1. reaction Rh(EtCp)(cod)* → Rh(cyclo[CCH2CH2CHCHCH2CH2CH])(EtCp)* + H* on Rh(211) precovered with 11.2 H per nm², 1.78 nm² cell, cod: 1,5-cyclooctadiene: harmonic transition-state theory on rev-vdW-DF2 (remark: this method missed its lab check on clean surfaces' barriers; the barrier may be too high, as the path starts above the reactants' lowest state; may be too fast, as any rise to the separated fragments isn't counted) log10 of the reaction probability per collision from the gas (300 °C, if the layer doesn't block it) 0.0
2. an As dangling bond (backed by two Ga and one As) near the interface of Al2O3 on As-terminated GaAs(001), 1.2 Å into the GaAs from interface 1, the upper As-terminated (001) face of GaAs against Al2O3, total charge -1, reaction: As-H + H in a bond of the channel → bare As + H2: HSE (remark: one path at one site in one model; the bonds that change differ from those named; more than one step, with one saddle converged; not checked against measurements) forward barrier 1.36 eV, reverse barrier 1.27 eV
3. reaction MoH2(NH3)Cp2* → MoH2Cp2* + NH3* on Mo/N-terminated β-Mo2N(001): harmonic transition-state theory on r2SCAN+rVV10//rev-vdW-DF2 (remark: the same calculation in rev-vdW-DF2 missed its lab check on barriers; an adsorbate's ring lies on the surface, and has nearly left its metal; the program warned about an electronic state; the barrier may be far too high, as the path may not begin at the reactant's lowest pose) log10 of the backward rate constant in s⁻¹ (300 °C, per site at unit coverages) -4.4
4. amorphous InGaZnO4 loaded with 6.0 nm⁻² HCl, starting from the bare surface, recoil ejection of GaCl from the surface, kick along the outward normal to the group GaCl as a whole with ligands that it shared with its neighbours, which has 4 Ga-O and 1 Cl-Zn bonds to the surface and whose Ga lies 3.52 Å below the highest atom, 1.16 nm² cell at 0 K: PBEsol on r2SCAN geometries (remark: not checked against measurements; a learned potential made the glass) frozen-atom removal energy (to take neutral GaCl far away with every atom frozen) 9.58 eV
5. reaction TiCpCl3(g) + 7/2 SiH3N(CH3)2(g) → TiSi2(s) + 7/2 CH3NCH2(g) + 3/2 SiCl2(g) + 5/2 C2H2(g) + 7 H2(g): optB88-vdW//rev-vdW-DF2 (remark: this method missed its lab check, putting depositions too far uphill) electronic reaction energy 13.26 eV, reaction free energy with each gas at 1 bar (200 °C) 5.67 eV, reaction free energy with each gas at 1 bar (300 °C) 4.33 eV, reaction free energy with each gas at 1 bar (400 °C) 2.97 eV
6. the reaction Al(N(CH3)2)2I* → Al(N(CH3)2)I* + N(CH3)2* on Al/Cu-terminated η2-CuAl(001) (axes b < c < a): r2SCAN+rVV10//rev-vdW-DF2 (remark: this method puts whole depositions too far uphill) reaction energy (each species adsorbed separately) 0.39 eV
7. a-InGaZnO (In:Ga:Zn = 1:4:1), O atom (bonded to 2 In and 2 Ga; 3.33 Å from the defect) at an O vacancy holding two H (charge +2; as one H on metal and a hydroxyl; the missing O was bonded to 1 In, 1 Ga and 2 Zn; nearest metals Zn at 1.9 Å, Zn at 2.0 Å, Ga at 2.2 Å, In at 2.4 Å and Ga at 3.5 Å): r²SCAN (remark: such values missed their lab check; a learned potential made the glass; the structure isn't a minimum in HSE06) quadrupole coupling C_Q of ¹⁷O -2.56 MHz, field-gradient asymmetry η 0.85
8. pristine (001) facet of m-HfO2, F atom (bonded to C, and to Hf of the surface; one of 2 alike) of intact adsorbed CHF3, adsorbate coverage of 0.95 per nm²: HSE06 ΔSCF on r2SCAN+rVV10 geometries (remark: its lab check passed, but had no case like this; the surface is metastable, as it has a lower form; a bond of the surface opens) core-level F 1s binding energy (from the vacuum level of the adsorbate-free surface, calibrated to one measured line) 694.92 eV